Simulation summary

We ran MACE-MPA-0 (machine-learned potential) on InCuSSe [Pmm2] (-2.25% [100] uniaxial strain, lateral dimensions fixed) and found that its energy relative to the unstrained structure is 3.518 meV/atom and its uniaxial stress σ (positive in tension) is -2.155 GPa. When VTiGe4 [F222] (ε_[100] = -0.8%, uniaxial) is calculated with PET-MAD-S 1.6 (machine-learned potential), the energy relative to the unstrained structure is 0.482 meV/atom and the uniaxial stress σ (positive in tension) is -1.314 GPa. When palladium [Fm-3m] ((001) in-plane biaxial strain of -1%) is calculated with MEAM (force field), the energy relative to the unstrained structure is 1.426 meV/atom and the average of the two in-plane principal stresses (tension taken as positive) is -1.600 GPa. We ran MACE-MPA-0 (machine-learned potential) on MgZn6O7 [Imm2] (+3% biaxial strain in the (001) plane, other dimensions held) and found that its energy relative to the unstrained structure is 17.26 meV/atom and its average of the two in-plane principal stresses (tension taken as positive) is 6.920 GPa.